Computed values

| compound | case | functional | remark | result |
|---|---|---|---|---|
| Si(001)-(2×1) with all other surface sites capped by H | reaction NH3(g) → NH2* + H* (dissociative adsorption; NH2 goes to the Si atom and H to the Ge atom) at the two atoms of one dimer (bare Si and bare Ge), 2.36 nm² supercell | transition-state theory on ωB97M-V//r²SCAN+rVV10 with a CCSD(T) cluster correction | r2SCAN+rVV10 missed its lab check on barriers | common logarithm of the rate constant in s⁻¹ for the adsorbed reactant to cross the barrier at 1000 °C 9.1 |
| H-covered Ge(001)-2×1, strained by −3.0% in its plane | reaction H* + H* → H2(g) (recombinative desorption) at the two atoms of one dimer (Ge-H and Ge-H), 2.41 nm² supercell | transition-state theory on HSE06-D3(BJ)//r²SCAN+rVV10 | r2SCAN+rVV10 missed its lab check on barriers | log10 of the rate constant in s⁻¹ at 300 °C -5.3; log10 of the rate constant in s⁻¹ at 400 °C -2.5; log10 of the rate constant in s⁻¹ at 500 °C -0.3 |
| Si(100)-(2×1), with one OH and one H on each dimer, and every OH on the same side of the row | reaction O-H* + O-Si(SiCl3)Cl2* → (O)2Si(SiCl3)Cl* + HCl (later ligand exchange; following O-H* + Si2Cl6 → O-Si(SiCl3)Cl2* + HCl; the grafted Si is bonded to one O of the surface; SiCl3 = trichlorosilyl), 1.18 nm² cell | transition-state theory on RPBE//r²SCAN+rVV10 | r2SCAN+rVV10 missed its lab check on barriers; may be largely strain | log10 of the rate constant in s⁻¹ at 100 °C -9.2; log10 of the rate constant in s⁻¹ at 200 °C -4.9; log10 of the rate constant in s⁻¹ at 300 °C -2.1; log10 of the rate constant in s⁻¹ at 400 °C -0.1 |
| amorphous SiO2 surface with an OH density of 4.1 nm⁻² | reaction O-H* + (O)2ZrCl2* → (O)3ZrCl* + HCl (later ligand exchange; following O-H* + ZrCl4 → O-ZrCl3* + HCl and then O-H* + O-ZrCl3* → (O)2ZrCl2* + HCl; the grafted Zr is bonded to two O and one OH of the surface), 1.45 nm² supercell | transition-state theory on RPBE//r²SCAN+rVV10 | r2SCAN+rVV10 missed its lab check on barriers; one patch of a glass that a learned potential made; the products lie above the transition state | log10 of the rate constant in s⁻¹ at 100 °C 2.9; log10 of the rate constant in s⁻¹ at 200 °C 5.1; log10 of the rate constant in s⁻¹ at 300 °C 6.6; log10 of the rate constant in s⁻¹ at 400 °C 7.6 |
| clean Ge(001)-(2×1) surface | reaction B (second layer) + Ge (top layer) → B (top layer) + Ge (second layer) (direct exchange between the top two layers; the two bonded atoms swap places directly, with no adatom or vacancy to help), 2.56 nm² supercell | transition-state theory on HSE06-D3(BJ)//r²SCAN+rVV10 | not checked against measurements; a bare dimer is flat rather than buckled in some state | log10 of the rate constant in s⁻¹ at 300 °C -5.8; log10 of the rate constant in s⁻¹ at 400 °C -2.9; log10 of the rate constant in s⁻¹ at 500 °C -0.7 |
| hydroxylated rutile SnO2(110), with 4.7 terminal OH and 4.7 bridging OH per nm² | reaction O-H* + GaEt3 → O-GaEt2* + C2H6 (first ligand exchange), 1.29 nm² cell | transition-state theory on HSE06-D3(BJ)//r²SCAN+rVV10 | r2SCAN+rVV10 missed its lab check on barriers; other bonds change too; sensitive to the slab's thickness | common logarithm of the rate constant in s⁻¹ for the adsorbed reactant to cross the barrier at 100 °C 7.8; common logarithm of the rate constant in s⁻¹ for the adsorbed reactant to cross the barrier at 200 °C 8.8; common logarithm of the rate constant in s⁻¹ for the adsorbed reactant to cross the barrier at 300 °C 9.5; common logarithm of the rate constant in s⁻¹ for the adsorbed reactant to cross the barrier at 400 °C 10.0 |
| H-passivated Ge(001) (2×1) in which the first atom's dimer partner is one Sn atom | reaction H* + H* → H2(g) (recombinative desorption) at neighbouring atoms of two dimers in one row (Ge-H and Ge-H), 2.56 nm² supercell | transition-state theory on RPBE//r²SCAN+rVV10 | r2SCAN+rVV10 missed its lab check on barriers | log10 of the rate constant in s⁻¹ at 300 °C 1.3; log10 of the rate constant in s⁻¹ at 400 °C 3.1; log10 of the rate constant in s⁻¹ at 500 °C 4.4 |
| clean (111) surface of bixbyite In2O3 | ligand transfer O* + BBr3 → O-BBr2* + Br*, which hands Br to a top In atom (originally bonded to 5 O), 1.78 nm² supercell | transition-state theory on HSE06-D3(BJ)//r²SCAN+rVV10 | not checked against measurements; a higher saddle may lie on the way; the barrier may be largely the molecule's release from another site; the ligand ends on another atom; the saddle covers only a later part of the step | lg(k/s⁻¹) at 150 °C, reactant already adsorbed 0.9; lg(k/s⁻¹) at 250 °C, reactant already adsorbed 3.3; lg(k/s⁻¹) at 350 °C, reactant already adsorbed 4.9 |
| amorphous InGaZnO4 surface with an OH density of 6.9 nm⁻² | reaction O-Ti(NMe2)3* + H2O → O-Ti(NMe2)2(OH)* + HNMe2 (co-reactant's ligand exchange; following O-H* + Ti(NMe2)4 → O-Ti(NMe2)3* + HNMe2; the grafted Ti is bonded to two O of the surface), 1.16 nm² supercell | transition-state theory on rev-vdW-DF2//r²SCAN+rVV10 | r2SCAN+rVV10 missed its lab check on barriers; a higher saddle may lie on the way; one patch of a glass that a learned potential made; the products lie above the transition state | common logarithm of the rate constant in s⁻¹ for the adsorbed reactant to cross the barrier at 400 °C 7.0 |
| Ir(111) bearing 3.9 terrace Br per nm² | etch step *IrBr + *Br → IrBr2(g) (the Ir is an adatom, and takes Br from the terrace), 1.02 nm² supercell | transition-state theory on rev-vdW-DF2//r²SCAN+rVV10 | not checked against measurements; its electronic state is in doubt; the products lie above the transition state | log10 of the rate constant for crossing the barrier (in s⁻¹) at 25 °C 11.7; log10 of the rate constant for crossing the barrier (in s⁻¹) at 250 °C 12.0; log10 of the rate constant for crossing the barrier (in s⁻¹) at 600 °C 12.2 |
| otherwise clean GaN(11-20) | reaction OH* → O* + H* (decomposition of an adsorbed fragment; the group's H moves to a surface N atom that is three or more bonds from its site, and its O atom bonds to a surface Ga atom that is two bonds from its site) at two bonded surface atoms (Ga-OH and N-H), cell area 1.14 nm² | transition-state theory on RPBE//r²SCAN+rVV10 | r2SCAN+rVV10 missed its lab check on barriers | log10 of the rate constant of crossing the barrier in s⁻¹ (from the start of the path, 700 °C) 5.8; log10 of the rate constant of crossing the barrier in s⁻¹ (from the start of the path, 900 °C) 7.0; log10 of the rate constant of crossing the barrier in s⁻¹ (from the start of the path, 1100 °C) 7.8 |
| unpassivated Rh(111) surface | reaction HfCl4 → HfCl3* + Cl* (dissociative adsorption), 0.99 nm² supercell | transition-state theory on rev-vdW-DF2//r²SCAN+rVV10 | r2SCAN+rVV10 missed its lab check on barriers; its electronic state is in doubt; r2SCAN+rVV10's magnetism here may be an artefact | common logarithm of the rate constant in s⁻¹ for the adsorbed reactant to cross the barrier at 100 °C 10.6; common logarithm of the rate constant in s⁻¹ for the adsorbed reactant to cross the barrier at 200 °C 11.0; common logarithm of the rate constant in s⁻¹ for the adsorbed reactant to cross the barrier at 300 °C 11.3; common logarithm of the rate constant in s⁻¹ for the adsorbed reactant to cross the barrier at 400 °C 11.5 |
| unpassivated Mo(110) surface | reaction ZnEt* → Zn* + Et* (further dissociation; following ZnEt2 → ZnEt* + Et*; the grafted Zn is bonded to three Mo of the surface), 1.12 nm² supercell | transition-state theory on r²SCAN+rVV10 | not checked against measurements | log10 of the rate constant in s⁻¹ at 100 °C 9.5; log10 of the rate constant in s⁻¹ at 200 °C 10.0; log10 of the rate constant in s⁻¹ at 300 °C 10.4; log10 of the rate constant in s⁻¹ at 400 °C 10.7 |